First-principles data

cubic yttrium oxide in Ia-3, No. 206, nitrogen-for-oxygen substitution, charge +2, spin 1/2, about C1 symmetry, nucleus: Y with 5 O at 2.17 to 2.28 Å and 1 N at 2.55 Å, 2.55 Å from the atom with the most spin, mean of 2 alike by PBEsol on HSE06 geometries (remark: the isotropic part lacks core polarization) -> ⁸⁹Y isotropic hyperfine coupling constant -12.6 MHz, ⁸⁹Y uniaxial hyperfine constant (A∥ − a_iso)/2 -3.09 MHz